Ti2CuGa2 [P4/mbm, #127] / r2SCAN meta-GGA / nearest neighbours (Cu–Ga): 2.40 Å / nearest neighbours (Ti–Ga): 2.62 Å
Tl4MnPu3O12 [Im-3m, #229] / r2SCAN+U / net magnetic moment: 0.55 μB/atom
ordered Rb2AuBr0.5Cl0.5 [P2/m, #10] / r2SCAN+rVV10 shifted to the HSE06 gap / refractive index at long wavelengths: 1.87 / electronic permittivity: 3.50 / refractive index at 589 nm: 1.97 / birefringence at long wavelengths: 0.031 / birefringence at 589 nm: 0.061 / Abbe number: 11
Mg2IrIn [P63/mmc] / r2SCAN meta-GGA / states at the Fermi level per eV per atom of its element (Ir 5d): 0.47 / states at the Fermi level per eV per atom of its element (In 5s): 0.076 / states at the Fermi level per eV per atom of its element (In 5p): 0.70
FrPaTe3 [Pm-3m] / HSE06 hybrid DFT / computed band gap: 0.85 eV
Zr4IrPd [P4/mcc, #124] / r2SCAN meta-GGA / quadrupole coupling size (Pd): 78.4 MHz / highest NQR line (Pd): 23.5 MHz
TaRh4In3 [P4/mmm, #123] / r2SCAN meta-GGA / mean Bader charge (Ta): 1.35 e / mean Bader charge (Rh): -0.82 e / mean Bader charge (In): 0.64 e
Y2Ru3Ge5 [Ibam] / r2SCAN meta-GGA (remark: metallic, and in good metals electrons carry most of the heat) / bulk over shear modulus: 1.93 / longitudinal sound speed: 5.58 km/s / transverse sound speed: 3.09 km/s / mean sound speed: 3.44 km/s / Debye temperature: 395 K / minimum lattice thermal conductivity: 0.97 W/(m K)
RbNa2BO3 [Pmmn, #59] / r2SCAN meta-GGA / elastic constant (C11): 147 GPa / elastic constant (C12): 29.7 GPa / elastic constant (C13): 8.1 GPa / elastic constant (C22): 87.5 GPa / elastic constant (C23): 36.0 GPa / elastic constant (C33): 110 GPa
Sc3Ir2Pt [P4/mmm, #123] / r2SCAN meta-GGA / interband ε2 (3 eV): 6.7 / interband ε2 (5 eV): 17
Co(O2)F4 [P-1, #2] / r2SCAN+U+rVV10 / states at the Fermi level: 0.19 per eV per atom
ZrTa2AlC2 [P63/mmc] / r2SCAN meta-GGA / band centre from the Fermi level (filled shells, C 2p): -4.21 eV
MnCl2 [P-3m1] / HSE06 hybrid DFT / sizes of the largest moments within atomic spheres (Mn): 4.51 μB
HfZrCSb [P-3m1, #164] / r2SCAN meta-GGA / interband ε2 (3 eV): 12 / interband ε2 (5 eV): 12
Tl2Cr3S6 [C2/m, #12] / r2SCAN meta-GGA / states at Fermi level with spin-orbit coupling: 0.15 per eV per atom
CuNiP2O7 [C2] / r2SCAN+U / hole mass (along a): 5.4 m_e / hole mass (along b): 5.8 m_e
Sr2PtAuAl4 [Amm2, #38] / r2SCAN meta-GGA / absorption of a small sphere in water (400 to 700 nm): 23 μm²/μm³ / absorption of a small sphere in water (700 to 1350 nm): 7.3 μm²/μm³
Ba2La4Bi3N2 [I4/mmm] / r2SCAN+rVV10 / reflectance (450 nm): 40 % / reflectance (550 nm): 34 % / reflectance (633 nm): 31 % / reflectance (650 nm): 31 %
LaCuZn2Al [Imm2, #44] / r2SCAN meta-GGA / elastic constant (C11): 126 GPa / elastic constant (C12): 42.1 GPa / elastic constant (C13): 75.7 GPa / elastic constant (C22): 134 GPa / elastic constant (C23): 67.7 GPa / elastic constant (C33): 104 GPa
C8H14Cl2Cu2N4S2 [P2_1/c, #14] / r2SCAN+rVV10 / field gradient Vzz (Cu): 4.98 ×10²¹ V/m² / field gradient's asymmetry (Cu): 0.72 / quadrupole coupling size (Cu): 26.5 MHz / highest NQR line (Cu): 14.4 MHz / field gradient Vzz (S): 17.4 ×10²¹ V/m² / field gradient's asymmetry (S): 0.47
Pb2NbO2(SeO3)2Cl [P2_1, #4] / r2SCAN shifted to the HSE06 gap / refractive index at 589 nm (at 13° from a): 2.02 / refractive index at 589 nm (at 35° from c): 2.15 / refractive index at 589 nm (along b): 2.16
MgNi6Al3 [P21/m] / r2SCAN meta-GGA / bulk modulus: 160 GPa
Y2Ru2Ga [Immm, #71] / r2SCAN meta-GGA / mean interband ε2 from 800 to 2500 nm: 35
Ba8GaN2 [C2/m, #12] / r2SCAN+rVV10 (remark: metallic, and in good metals electrons carry most of the heat) / bulk over shear modulus: 2.32 / longitudinal sound speed: 1.54 km/s / transverse sound speed: 0.81 km/s / mean sound speed: 0.90 km/s / Debye temperature: 72 K / minimum lattice thermal conductivity: 0.13 W/(m K)